DFT results

At the r2SCAN-L level, CaLa2Ag2Al7 [R3m] (remark: doubtful: it includes the strain energy of another functional's geometry) shows an energy of mixing from Ca3Ag2Al7 and La3Ag2Al7 in the R-3m structure of 3.479 meV/atom.